[r2SCAN and HSE06] hexagonal B1 Gd3 O9 W1 (P63, hexagonal): largest longitudinal e = 0.69 C/m², largest longitudinal d = 4.5 pC/N, largest shear d = 10.1 pC/N, size of hydrostatic d = 2.7 pC/N, largest longitudinal g = 31.0 mV m/N, largest thickness coupling k2 = 1.5 %
[DFT-r2SCAN] trigonal Al1 Bi1 O6 Te1 (P312, trigonal): largest longitudinal e = 0.04 C/m², largest longitudinal d = 0.1 pC/N, largest shear d = 0.9 pC/N, size of hydrostatic d = 0.0 pC/N, largest longitudinal g = 0.3 mV m/N, largest thickness coupling k2 = 0.0 %
[r2SCAN+rVV10 and r2SCAN] monoclinic C2H4AgN5O5 (Cc, monoclinic): largest longitudinal e = 0.37 C/m², largest longitudinal g = 230 mV m/N, largest clamped film e31f = 0.24 C/m², largest harvesting figure = 1.2 GPa
[DFT-r2SCAN] SrBi2O4 (I41): largest longitudinal e = 0.90 C/m², largest longitudinal d = 11.7 pC/N, largest shear d = 42.1 pC/N, size of hydrostatic d = 4.3 pC/N, largest longitudinal g = 75.2 mV m/N, largest thickness coupling k2 = 5.1 %
[r2SCAN+rVV10 and r2SCAN] orthorhombic Ba2 Ga1 Te5 Y1 (Cmc21, orthorhombic): largest longitudinal e = 0.14 C/m², size of hydrostatic d = 3.7 pC/N, largest longitudinal g = 81.9 mV m/N, largest thickness coupling k2 = 0.3 %, largest clamped film e31f = 0.39 C/m², largest harvesting figure = 1.2 GPa
[r2SCAN+rVV10 and r2SCAN] cubic Al3 Ga1 Sb4 (P-43m, cubic): largest longitudinal e = 0.13 C/m², largest longitudinal d = 1.6 pC/N, largest shear d = 2.8 pC/N, size of hydrostatic d = 0.0 pC/N, largest longitudinal g = 14.5 mV m/N, largest thickness coupling k2 = 0.1 %
[DFT-r2SCAN] Al8SbAs7 (F-43m): largest longitudinal e = 0.10 C/m², largest longitudinal d = 0.9 pC/N, largest shear d = 1.6 pC/N, size of hydrostatic d = 0.0 pC/N, largest longitudinal g = 9.8 mV m/N, largest thickness coupling k2 = 0.1 %
[DFT-r2SCAN] Th3P4-type Hf3N4: largest longitudinal e = 1.25 C/m², largest longitudinal d = 5.9 pC/N, largest shear d = 10.2 pC/N, size of hydrostatic d = 0.0 pC/N, largest longitudinal g = 15.8 mV m/N, largest thickness coupling k2 = 1.2 %